{"compound": "C5H9N9O2S", "space_group": "P-1", "method": "r2SCAN+rVV10", "energy above the hull (EAH) [meV/atom]": 359, "cohesive energy [eV/atom]": 4.31, "ρ_calc [g/cm³]": 1.73}
{"compound": "Pt2ZrHfLa2", "space_group": "Ibam", "method": "r2SCAN meta-GGA", "electric field gradient V_zz at La [×10²¹ V/m²]": -1.75, "La-site field-gradient asymmetry parameter": 0.08, "La NQCC (absolute value) [MHz]": 8.70, "highest-frequency La NQR line [MHz]": 1.86, "electric field gradient V_zz at Hf [×10²¹ V/m²]": 11.4, "Hf-site field-gradient asymmetry parameter": 0.08}
{"compound": "CoFeZr2", "space_group": "P4/mmm", "method": "r2SCAN meta-GGA", "electron occupation of the 4d subshell per zirconium atom": 3.2, "Zr 4d-band center vs. E_F (occupied states) [eV]": -2.23, "electron occupation of the 3d subshell per iron atom": 6.9, "Fe 3d-band center vs. E_F (occupied states) [eV]": -1.58, "electron occupation of the 3d subshell per cobalt atom": 7.8, "Co 3d-band center vs. E_F (occupied states) [eV]": -2.31}
{"compound": "Np3GaTl2O12", "space_group": "C2/m", "method": "r2SCAN meta-GGA", "net spin moment μ_S from a spin-orbit calculation [μB per formula unit]": 0.06}
{"compound": "VTl2F4", "space_group": "I4/mmm", "method": "r2SCAN+U", "calculated band gap E_g [eV]": 0.81}
{"compound": "AlPtIrSc", "space_group": "F-43m", "method": "r2SCAN meta-GGA", "total DOS at the Fermi energy calculated with SOC [per eV per atom]": 0.58, "atomization energy per atom with SOC [eV/atom]": 5.83}
{"compound": "PtCoV2H", "space_group": "P4/mmm", "method": "r2SCAN meta-GGA", "net magnetization [μB/atom]": 0.01}
{"compound": "TlMnInBr6", "space_group": "P-31c", "method": "r2SCAN+U+rVV10", "maximum spin moment within an atomic sphere [μ_B]": 4.56}
{"compound": "LiAm2RuO6", "space_group": "P21/c", "method": "r2SCAN meta-GGA", "V/N [Å³ per atom]": 11.7}
{"compound": "Ca2ScPd2", "space_group": "P4/mbm", "method": "r2SCAN meta-GGA", "compression modulus [GPa]": 62}
{"compound": "CuIr4La2Ge3", "space_group": "P-4m2", "method": "r2SCAN meta-GGA", "compression modulus [GPa]": 161}
{"compound": "WNb2Ta2Ti4", "space_group": "P-1", "method": "r2SCAN meta-GGA", "hyperbolic bandwidth [eV]": 0.00, "average interband ε₂ between 800 and 2500 nm": 57}
{"compound": "AlCu9Sr2", "space_group": "Cmmm", "method": "r2SCAN meta-GGA", "Drude plasma frequency [eV]": 5.25, "square root of the mean-square Fermi velocity [×10⁵ m/s]": 6.01, "ρ_0 × λ [×10⁻¹⁶ Ω m²]": 12.2, "minimum plasma frequency [eV]": 4.28, "plasma frequency along the direction where it is highest [eV]": 6.16, "electrical resistivity times electron mean free path (ρ·λ) for transport along the best axis [×10⁻¹⁶ Ω m²]": 9.28}
{"compound": "Ir5HfY4", "space_group": "P4/mmm", "method": "r2SCAN meta-GGA", "remark": "metallic, and in good metals electrons carry most of the heat", "bulk/shear modulus ratio": 2.81, "longitudinal sound velocity [km/s]": 4.18, "transverse speed of sound [km/s]": 2.05, "average sound velocity [km/s]": 2.31, "Debye temperature [K]": 255, "minimum lattice thermal conductivity κ_min [W m⁻¹ K⁻¹]": 0.64}
{"compound": "RhCoTi2", "space_group": "Fm-3m", "method": "r2SCAN meta-GGA", "calculated band gap E_g [eV]": 0.00}
{"compound": "Ta9Pb12O20F29", "space_group": "I4/m", "method": "r2SCAN meta-GGA", "Bader volume averaged over Pb sites [Å³]": 20.5, "Bader volume averaged over Ta sites [Å³]": 9.1, "Bader volume averaged over O sites [Å³]": 15.5, "Bader volume averaged over F sites [Å³]": 12.9}
{"compound": "Sc2ZnF8", "space_group": "C2/m", "method": "r2SCAN meta-GGA", "bulk/shear modulus ratio": 2.17, "longitudinal sound velocity [km/s]": 6.10, "transverse speed of sound [km/s]": 3.26, "average sound velocity [km/s]": 3.64, "Debye temperature [K]": 472, "minimum lattice thermal conductivity κ_min [W m⁻¹ K⁻¹]": 1.3}
{"compound": "Ni15Fe4Ge", "space_group": "P4/mmm", "method": "r2SCAN meta-GGA", "Fe 3d partial density of states at the Fermi level per eV per Fe atom": 0.24, "Ni 3d partial density of states at the Fermi level per eV per Ni atom": 0.63, "Ge 4s partial density of states at the Fermi level per eV per Ge atom": 0.035, "Ge 4p partial density of states at the Fermi level per eV per Ge atom": 0.21}
{"compound": "In2ZnBiO6", "space_group": "R3", "method": "r2SCAN meta-GGA", "stiffness matrix element C11 [GPa]": 260, "stiffness matrix element C12 [GPa]": 142, "stiffness matrix element C13 [GPa]": 106, "stiffness matrix element C33 [GPa]": 192, "stiffness matrix element C44 [GPa]": 50.0, "stiffness matrix element C14 [GPa]": 7.6}
{"compound": "ZnAu4Ba2Si3", "space_group": "P-4m2", "method": "r2SCAN meta-GGA", "g(E_F) [per eV per atom]": 0.37}
{"compound": "MgBi2O4", "space_group": "C2/m", "method": "r2SCAN meta-GGA", "modulus of elasticity in shear [GPa]": 34.7, "elastic modulus [GPa]": 87.1, "Poisson's ratio ν": 0.25, "ρ_calc [g/cm³]": 7.99, "bulk modulus (K) [GPa]": 56.4, "universal elastic anisotropy index": 1.5}
{"compound": "PuCoPbO6", "space_group": "P-31c", "method": "r2SCAN+U", "absolute local spin moment on Pu including SOC [μ_B]": 1.19}
{"compound": "CrCoGeO6", "space_group": "P42nm", "method": "r2SCAN+U", "stiffness matrix element C11 [GPa]": 314, "stiffness matrix element C12 [GPa]": 227, "stiffness matrix element C13 [GPa]": 174, "stiffness matrix element C33 [GPa]": 525, "stiffness matrix element C44 [GPa]": 154, "stiffness matrix element C66 [GPa]": 237}
{"compound": "NbHf2ScN4", "space_group": "P2/m", "method": "r2SCAN meta-GGA", "hyperbolic bandwidth [eV]": 0.24, "average interband ε₂ between 800 and 2500 nm": 30}